Computed values

We ran r2SCAN molecular dynamics on one impact of a neutral 25 eV Kr atom on clean (100) surface of silicon with buckled dimers in a p(2×2) arrangement (normal incidence, impact line 1.79 Å from a top Si atom and 0.84 Å from another Si atom 1.4 Å below the top, slab at 0 K) (remark: not checked against measurements; not converged with the k-mesh; one trajectory, not a mean) and found that its number of ruptured slab bonds left unhealed between the remaining atoms after relaxation is 5 and its count of newly formed bonds among the remaining slab atoms after relaxation is 9.
When one impact of a neutral 25 eV Ar atom on hydroxylated monoclinic HfO2(-111), with 2.3 terminal OH and 2.3 bridging OH per nm² (incident along the normal, on a line that passes 0.89 Å from O 1.8 Å below the top and 1.97 Å from O 1.3 Å below the top, slab at 0 K) is calculated with r2SCAN molecular dynamics (remark: not checked against measurements; one trajectory, not a mean), the number of ruptured slab bonds left unhealed between the remaining atoms after relaxation is 0.00 and the count of newly formed bonds among the remaining slab atoms after relaxation is 1.